1. HfZrO₄ (HZO) in Pc, no. 7, (N_O–W_Hf) defect complex, polar orthorhombic phase, Hf and Zr in alternate (001) planes, charge 0, spin 1/2, on the O site with 2 Hf and 1 Zr at a mean 2.11 Å, about C1 symmetry, nucleus: O with 1 W at 2.01 Å, 1 Hf at 2.05 Å and 1 Zr at 2.19 Å, 2.01 Å from the atom with the most spin: PBEsol on HSE06 geometries isotropic ¹⁷O hyperfine coupling a 2.09 MHz, axial ¹⁷O hyperfine coupling b (A∥ = a + 2b) -4.58 MHz, net spin on the atom (in its Voronoi cell) 0.046 electrons
2. sapphire (alumina), (Ca_Al–Hf_Al) defect complex, charge -1, spin 1/2, about C3 symmetry, nucleus: O with 4 Al at 1.86 to 1.98 Å, 3.41 Å from the atom with the most spin, mean of 3 alike: HSE06 isotropic ¹⁷O hyperfine coupling a -8.65 MHz, axial ¹⁷O hyperfine coupling b (A∥ = a + 2b) -0.91 MHz, quadrupole coupling eQVzz/h of ¹⁷O 2.26 MHz, field-gradient asymmetry η 0.41, net spin on the atom (in its Voronoi cell) 0.016 electrons, net s spin on the atom (in its PAW sphere) 0.001 electrons
3. m-hafnium oxide, (Si_Hf–Ta_Hf) defect complex, charge 0, spin 1/2, about C1 symmetry, nucleus: O with 3 Hf at 2.06 to 2.14 Å, 2.72 Å from the atom with the most spin: DD-PBE0 on HSE06 geometries isotropic ¹⁷O hyperfine coupling a -32.9 MHz, axial ¹⁷O hyperfine coupling b (A∥ = a + 2b) -3.32 MHz, quadrupole coupling eQVzz/h of ¹⁷O -0.89 MHz, net spin on the atom (in its Voronoi cell) 0.039 electrons
4. monoclinic zirconia in P2₁/c, no. 14, (Ca_Zr–Hᵢ) defect complex, charge 0, spin 1/2, about C1 symmetry, nucleus: O with 2 Zr at 2.09 to 2.14 Å, 1 O at 2.30 Å and 1 Ca at 2.50 Å, with the most spin: HSE06 (remark: this charge is never the stable one) isotropic ¹⁷O hyperfine coupling a -53.6 MHz, axial ¹⁷O hyperfine coupling b (A∥ = a + 2b) -100 MHz, quadrupole coupling eQVzz/h of ¹⁷O -11.4 MHz, field-gradient asymmetry η 0.30, net spin on the atom (in its Voronoi cell) 0.654 electrons, net s spin on the atom (in its PAW sphere) 0.011 electrons
5. low quartz (silica), (Hf_Si–S_O) defect complex, charge -1, spin 1/2, about C1 symmetry, nucleus: O with 2 Si at 1.61 to 1.62 Å, 3.39 Å from the atom with the most spin: DD-PBE0 on HSE06 geometries (remark: this charge is never the stable one) isotropic ¹⁷O hyperfine coupling a -12.1 MHz, axial ¹⁷O hyperfine coupling b (A∥ = a + 2b) -1.12 MHz, quadrupole coupling eQVzz/h of ¹⁷O -5.49 MHz, net spin on the atom (in its Voronoi cell) 0.030 electrons
6. β-gallium oxide in C2/m, no. 12, (C_O–Liᵢ) defect complex, charge 0, spin 1/2, on the O site with 4 Ga at a mean 2.01 Å, about C1 symmetry, nucleus: O with 3 Ga at 1.84 to 1.96 Å, 3.03 Å from the atom with the most spin: HSE06 (remark: this charge is never the stable one) isotropic ¹⁷O hyperfine coupling a -20.8 MHz, axial ¹⁷O hyperfine coupling b (A∥ = a + 2b) -4.57 MHz, quadrupole coupling eQVzz/h of ¹⁷O 6.77 MHz, field-gradient asymmetry η 0.09, net spin on the atom (in its Voronoi cell) 0.027 electrons, net s spin on the atom (in its PAW sphere) 0.003 electrons